Simulation summary

Q: What does PBEsol on r2SCAN+rVV10 geometries give for perovskite SrZrO3:Cd (1 Cd_Sr per 8 f.u.) (stress-free, space group Pm, pseudocubic axes a ≤ b ≤ c) (remark: not checked against measurements)?
A: The a-axis Born effective charge averaged over the Zr atoms is 5.87 e, the ⟨Z*bb⟩ of Zr is 6.00 e, the mean Born effective charge Z*cc of Zr is 5.90 e, the a-axis Born effective charge averaged over the O atoms is -2.77 e, the ⟨Z*bb⟩ of O is -2.86 e and the mean Born effective charge Z*cc of O is -2.79 e.